First-principles data

According to r²SCAN+rVV10 and r²SCAN, Pb2 Se5 (P1) (remark: signs depend on the cell's orientation) has a piezoelectric modulus d21 of -0.8 pC/N, a piezoelectric modulus d22 of -17.8 pC/N, a piezoelectric modulus d23 of -13.5 pC/N, a piezoelectric modulus d24 of 5.2 pC/N, a piezoelectric modulus d25 of -0.8 pC/N and a piezoelectric modulus d26 of 17.4 pC/N. According to r2SCAN, Ag2 Al1 In1 O4 (P-3m1) (remark: without LO-TO splitting) has a highest optical phonon frequency at Γ of 701 cm-1. At the r2SCAN level, Be2 Cu1 Ga1 S4 (I-42m) (remark: signs depend on the cell's orientation) shows a piezoelectric matrix element e14 (stress-charge form) of -0.14 C m⁻² and a piezoelectric matrix element e36 (stress-charge form) of -0.04 C m⁻². At the r²SCAN+U and HSE06 level, Hf1 O7 Si2 V1 (C2) shows a maximum longitudinal piezoelectric modulus e of 0.32 C m⁻², a maximum longitudinal piezoelectric coefficient d_33* of 1.5 pC/N, a maximum shear piezoelectric coefficient d of 2.5 pC/N, a magnitude of d_h of 1.2 pC/N, a piezoelectric voltage constant g_33 maximized over crystal orientation of 19.5 mV m/N and a largest squared electromechanical coupling coefficient for thickness vibration of 0.6 %.